Calculations on BaMnF$_4$(010) surface (space group Cmc2$_1$, no. 36) (15.1 Å thick) with HSEsol (remark: not the ground state) yield a magnetic moment per atom of 0.83 μ_B/atom. With HSE, we obtain for KCO$_2$H(100) surface (space group Cmcm, no. 63) (8.8 Å thick) a specific surface energy of 0.24 J/m^2. With SCAN, we obtain for a two-dimensional crystal of W$_2$MoS$_4$Te$_2$ (remark: doubtful) an electron affinity of 3.39 eV. With HSE, we obtain for the Sb$_{\mathrm{Al}}$ defect in rhombohedral BiAlO$_3$ (1 out of 8) (remark: doubtful: it includes the strain energy of another functional's geometry) a substitution energy E$_{sub}$ of 7.82 eV. Calculations on the V$_{\mathrm{S}}$ (q = 0) defect (site 6 of 6) in TaMoS$_3$Se (space group P3m1, no. 156) (36-site supercell) with SG4 yield a density of states within about 0.4 eV of the Fermi energy of 0.307 states/eV per atom. Calculations on AsSe$_2$ (space group C2, no. 5) with HSE06+D3 yield a calculated lowest direct bandgap of 2.165 eV. When undoped CrSi2 (C40, P6222) is measured, the band gap is 0.35 eV (thermal gap, resistivity and Hall effect). Calculations on Mn substituting for Si in C40 CrSi2 (space group P6222) (1 in 18) with B1WC (remark: doubtful: the moment doesn't fit the electron count, so bands are partly filled on this k-mesh) yield a calculated maximum gap around the Fermi energy of 0.237 eV, a calculated energy gap between occupied and unoccupied states of 0.000 eV, a total spin magnetic moment of the cell of 3.75 μ_B and a largest single-site spin moment (m$_{max}$) of 3.530 μ_B. Calculations on a two-dimensional crystal of In$_3$Ga$_3$SSe$_5$ (space group Cm, no. 8) (1L nanosheet) with mBEEF yield a calculated lowest direct bandgap of 2.159 eV.